Computed values

When the (11-20) surface plane of strontium nickel copper silicide Sr$_{2}$NiCu$_{3}$Si$_{2}$ in P3m1 (film 6.1 angstroms in thickness) is calculated with HSE06, the work function is 3.3 eV.

We ran HISS on the (110) surface of Zr5Rh4Cu in P4/mmm (4.6 Å film) and found that its work function is 3.8 eV.